Calculated properties

At the HISS level, an N vacancy with added 2 H near the interface of Al2O3 on Al0.25Ga0.75N(0001) (1.5 Å into the Al0.25Ga0.75N from interface 1, the Ga face, (0001), of Al0.25Ga0.75N against Al2O3) (remark: one site in one model; one charge is only metastable; the same calculation in HSE06 missed its lab check) shows an Et − Ev (-1/-2), Al0.25Ga0.75N of 5.22 eV and an Et − Ev (-2/-3), Al0.25Ga0.75N of 5.17 eV.

At the r²SCAN level, the Hf_La-V_O complex in A-type La2O3 (net charge +3, at the O lattice position having 4 La atoms 2.37 to 2.45 Å away) (remark: such values missed their lab check, which had only other elements) shows a La 3d binding energy shift relative to defect-free bulk in the initial-state approximation (single atom 3.1 Å from the defect centre) of 0.27 eV, an initial-state chemical shift of the La 3d binding energy with respect to the defect-free host, averaged over 2 atoms located 3.2 Å from the center of the defect of 0.23 eV, an initial-state chemical shift of the La 3d binding energy with respect to the defect-free host, averaged over 4 atoms located 4.0 Å from the center of the defect of 0.49 eV, an initial-state chemical shift of the La 3d binding energy with respect to the defect-free host, averaged over 3 atoms located 4.7 Å from the center of the defect of 0.07 eV and a La 3d binding energy shift relative to defect-free bulk in the initial-state approximation (single atom 4.9 Å from the defect centre) of 0.48 eV.

According to rev-vdW-DF2, adsorbed SiF2N(CH3)2 on Si-terminated Mo5Si3(110) has a minimum bond length from adsorbed-species nitrogen to surface molybdenum of 2.41 Å, a minimum bond length from adsorbed-species silicon to surface molybdenum of 2.45 Å, an intramolecular C–N bond length of the adsorbed species of 1.49 Å, an intramolecular N–Si bond length of the adsorbed species of 1.82 Å and an intramolecular Si–F bond length of the adsorbed species of 1.63 Å.

According to r²SCAN ΔSCF on r²SCAN+rVV10 geometries, an N atom (in C8H26HfN4; bonded to 2 C and Hf; one of 2 alike) of reacted Hf(NMe2)4 (turned into C8H26HfN4 (with H2 from the slab, on O)) on hydroxylated β-Ga2O3(010), with 5.8 terminal OH and 5.8 bridging OH per nm² (coverage 0.73 per nm²) (remark: its lab check passed, but had no case like this; other products may be lower) has an EB(N 1s) (adsorbate-free surface E_vac = 0, calibrated to one experimental line) of 402.86 eV.

According to r²SCAN+rVV10, NF3 adsorbed on the clean Pd(111) surface (coverage 0.95 per nm², reacted: split into NF2 (on Pd) and F (on Pd), 1 F-N bond opened) (remark: this method missed its lab check; other products may be lower) has a reactive adsorption energy from the gas (negative if exothermic) of -1.91 eV.

At the B2GP-PLYP-D3(BJ)//ωB97X-D3(BJ) level, the gas-phase dissociative electron attachment e⁻ + FeCpMe(CO)2 → FeMe(CO)2 + Cp⁻ (remark: not checked against measurements; the double hybrid and the other functionals disagree; a ground state's spin is unsure; spin-contaminated) shows a thermochemical threshold Eth(0 K) of 2.91 eV.

According to optB86b-vdW on r²SCAN geometries, niobium diffusing by the vacancy mechanism in Ta2AlC [P63/mmc, #194] (substitutional on the Al site, paired with V_Al) (remark: the same calculation in r2SCAN missed its lab check; diffusion in real samples may be far faster) has a diffusion activation energy at the equilibrium vacancy concentration, bulk Al reference of 4.19 eV.

At the r²SCAN level, an O atom (bonded to 2 In and 1 Ga; 2.75 Å from the defect) at an O vacancy with one H 2.0 Å away (charge -1; as H on metal; the missing O was bonded to 3 In and 1 Ga; the metals nearest to the vacant site are Ga at 1.8 Å, In at 1.8 Å, In at 2.2 Å, In at 2.4 Å and Ga at 3.8 Å) in amorphous In-Ga-Zn oxide (In:Ga:Zn = 3:2:1) (remark: such values missed their lab check; a learned potential made the glass; it may ionize in a larger cell; metals trap two of the electrons, and in HSE06 such forms are almost never as stable as charge +1) shows a ¹⁷O quadrupole coupling constant (C_Q) of 4.97 MHz and a quadrupole asymmetry parameter η of 0.23.

At the LAK on r²SCAN+rVV10 geometries level, P-substituted 2H-WSe2 (P63/mmc, 2.08% of Se replaced, N_P = 6.7×10²⁰ cm⁻³) (layered crystal in bulk form, neutral dopant superlattice, r2SCAN+rVV10 cell parameters of the undoped host, SOC excluded) (remark: the same calculation in HSE06 missed its lab check; the sampled k-points may miss some valleys) shows an optical mass m_opt with the acceptors replaced by host atoms and jellium at the same hole count of 0.830 m0 and a bare plasma frequency ωp of the pristine host at equal hole density in a uniform neutralising background of 1.06 eV.

At the HSE06+D3(BJ)//r²SCAN+rVV10 level, an individual chromium atom adsorbed on Si(111) whose outermost atoms are each terminated by one chlorine atom (remark: the same calculation in r2SCAN+rVV10 missed its lab check on metal adatoms; the adatom is metastable, as it's lower once it enters or rearranges the surface; the program warned about an electronic state) shows an atomic adsorption energy with respect to the isolated atom (negative means binding) of -1.741 eV.

At the HSE06 on r²SCAN geometries level, a Ga atom (bonded to 4 O; 3.03 Å from the defect) at interstitial H (charge -1; as H on metal; nearest metals Ga at 1.6 Å, Ga at 2.7 Å, Zn at 2.8 Å, Zn at 3.0 Å and Ga at 3.0 Å) in gallium zinc oxide (amorphous, 2 Ga per 1 Zn) (remark: such values missed their lab check; a learned potential made the glass; usually not the lowest form at this charge; includes a lasting rearrangement of the glass; the sign means little, as η is near 1) shows a NQCC C_Q for Ga-71 of 12.9 MHz.

At the harmonic transition-state theory on rev-vdW-DF2 level, the reaction NH2* → NH* + H* on Si/Ti-terminated Ti5Si3(0001) (remark: this method missed its lab check on barriers; the program warned about an electronic state) shows a log10 of the forward rate constant in s⁻¹ at 200 °C of 9.9, a log10 of the forward rate constant in s⁻¹ at 300 °C of 10.4, a log10 of the forward rate constant in s⁻¹ at 400 °C of 10.8 and a lg(k_rev/s⁻¹) at 300 °C, site-normalised, unit coverages of -6.2.

At the r²SCAN+rVV10 level, a ferroelectric o-phase (Pca21) Hf0.5Zr0.5O2 (001) layer between two grounded N-terminated TiN (111) contacts (8 cation planes thick, ordered alloy, rock-salt TiN strained to fit the film, abrupt single-domain model, polarization counted from cubic fluorite, with 1/2 O added and 1/2 H added for each outermost cation at its top interface, polarized away from the top interface) (remark: not checked against measurements; an electrode reconstructed; an electrode reconstructed in the reference capacitor; includes any change in the interface's reconstruction) shows a reaction energy for hydroxylating the stoichiometric interface from O2 and H2 at 0 K, uncorrected of -4.04 eV per OH added.

At the RPBE on r²SCAN+rVV10 geometries level, a T-phase (P4mm) BaTiO3 (001) layer between two grounded Pt (001) contacts (17 cation planes thick, ending in TiO2, fcc Pt strained to fit the film, abrupt single-domain model, with Hf in place of all the outermost cations at its top interface, polarized toward the top interface, reached by spontaneous reversal from the opposite polarity) (remark: not checked against measurements) shows an internal electric field along the film normal (positive along the polarization) of 0.3 MV/cm.

According to r²SCAN+rVV10, the band of the O-H stretch of weakly hydrogen-bonded OH bonded to Si (the lower in wavenumber of 2 such; one mode per cell) at the reacting site before the step O-SiMe3* + AlMe3 → O-AlMe2* + SiMe4 (earlier: SiMe3(NMe2) binds at O-H and loses NMe2 as HNMe2) on α-cristobalite SiO2(101) with 4.9 single silanols per nm² (1.6 nm² cell) (remark: such values missed their lab check in r2SCAN+rVV10; rough for a hydrogen-bonded group) has an anharmonicity-corrected wavenumber (Morse model) of 3499 cm^-1.

According to r²SCAN+rVV10, one triplet O2 molecule in Al2O3 in non-crystalline form (TS geometry at one supercell's bottleneck, centred 1.63 Å from the nearest atom of the empty host, with a closest O–Al contact of 2.02 Å) (remark: a learned potential made the glass; bonds of the glass change; the search can miss sites where the gas takes an electron or reacts; for the intact gas, which may also react with the glass; what the saddle joins is unconfirmed; the gas is partly an ion, which semilocal DFT favours; some of the gas's spin passes to the glass; the barrier is only a lower bound for its path; a lower path may be missing; the top is approximate, as no saddle converged) has a q_Bader(molecule) of -0.57 e, a molecular spin moment ratio μ_mol/μ_free of 0.74, an internuclear distance of the molecule's bond of 1.268 Å, a maximum displacement magnitude among the glass matrix atoms of 0.82 Å and a strain energy E_strain of the host glass of 2.37 eV.